Calculated properties

Calculations on Hf2Nb4CN5 [P3m1] with MS1 (remark: doubtful: it includes the strain energy of another functional's geometry) yield a formation energy of -1.1 eV per atom.

Calculations on Sr3MgN [Pm-3m, #221] with PET-MAD-S 1.6 (machine-learned potential) yield a formation energy of -0.4 eV per atom.

Calculations on Li2MgBr4 [Cmmm] with WC yield a formation energy of -1.8 eV per atom.

With rMS-RPBEl, we obtain for Ba3ZnO [Pm-3m, #221] a formation energy of -1.0 eV per atom.

Calculations on LaY5Sc2O12 [P1, #1] with r2SCAN yield a formation energy of -3.9 eV per atom.

With HSE06, we obtain for SnPbTi2O6 [P4mm] a formation energy of -2.4 eV per atom.

With PBEsol, we obtain for Cs2KLa3Te5Se [P1, #1] a formation energy of -1.5 eV per atom.

With r2SCAN+SOC, we obtain for ZnHg4Se4Te [I-4m2] (remark: doubtful: it includes the strain energy of another functional's geometry) a formation energy of -0.4 eV per atom.